Computed values

GGA-PBEsol run on monoclinic hafnium(IV) oxide finished: energy relative to the fluorite structure = -73.40 meV/atom
SevenNet-0 (machine-learned potential) run on m-zirconium(IV) oxide finished: energy relative to the fluorite structure = -66.20 meV/atom